First-principles data

CdAl4Sb4S (R3m), H interstitial (H_i) by HSE06 → (+/-) CTL above the VBM 0.62 eV, (+/-) CTL below the CBM 0.73 eV
Ag2SnSe2S (Cmc2_1), Al dopant on a Sn site (Al_Sn) by r2SCAN+rVV10 with HSE06 band edges → (0/-) CTL above the VBM 0.19 eV, (0/-) CTL below the CBM 0.62 eV
Dy3CuGeSe7 (P6_3), Mg dopant on a Dy site (Mg_Dy) by r2SCAN with HSE06 band edges (remark: further charges may be stable; 4f levels left out) → (0/-) CTL above the VBM 0.43 eV, (0/-) CTL below the CBM 1.61 eV
MgSO4 (Pnma), O vacancy, site 8d at 0.12 0.07 0.34 by HSE06 (remark: further charges may be stable) → (2+/0) CTL above the VBM 2.02 eV, (2+/0) CTL below the CBM 5.82 eV
cubic Y2O3 (Ia-3), Ca on Y's site next to Zr on Y's site by PBE0 → (+/0) CTL above the VBM 0.78 eV, (0/-) CTL above the VBM 5.81 eV, (-/2-) CTL above the VBM 5.97 eV
Au2(SeO3)2(SeO4) (Cmc21), Co on Au's site by DD-RSH-CAM → (+/0) CTL above the VBM 0.55 eV, (+/0) CTL below the CBM 3.44 eV, (0/-) CTL above the VBM 1.94 eV, (0/-) CTL below the CBM 2.05 eV
SrY2Si3O10 (P-1), vacancy on the Si sublattice (V_Si), Wyckoff 2i, at 0.17 0.23 0.04 in direct coordinates by r2SCAN with HSE06 band edges (remark: further charges may be stable) → (3+/2+) CTL above the VBM 0.52 eV, (3+/2+) CTL below the CBM 6.30 eV, (2+/+) CTL above the VBM 0.57 eV, (2+/+) CTL below the CBM 6.24 eV, (+/0) CTL above the VBM 1.95 eV, (+/0) CTL below the CBM 4.86 eV
BaNbSbO6 (P-31c), vacancy on the Sb sublattice (V_Sb) by r2SCAN with HSE06 band edges → (3-/5-) CTL above the VBM 3.49 eV, (3-/5-) CTL below the CBM 0.72 eV
cadmium oxide (CdO) (Fm-3m), F dopant on an O site (F_O) by r2SCAN with HSE06 band edges (remark: Its formation energy is below zero at every Fermi level, so either the crystal takes up this defect in bulk, or a competing phase that would limit it isn't listed) → (+/0) CTL above the VBM 0.89 eV, (+/0) CTL below the CBM 0.01 eV
BaPd(PO4)2 (C2/m), H interstitial (H_i) by r2SCAN with HSE06 band edges (remark: further charges may be stable) → (+/0) CTL above the VBM 1.51 eV, (+/0) CTL below the CBM 1.09 eV
yttrium silver selenide (YAgSe2) (P2_12_12_1), Sr dopant on an Ag site (Sr_Ag) by r2SCAN with HSE06 band edges → (+/0) CTL above the VBM 2.00 eV, (+/0) CTL below the CBM 0.05 eV
SiSe2 (I-42d), As on Si's site by HSE06 → (+/0) CTL above the VBM 1.39 eV, (+/0) CTL below the CBM 1.89 eV, (0/-) CTL above the VBM 1.66 eV, (0/-) CTL below the CBM 1.61 eV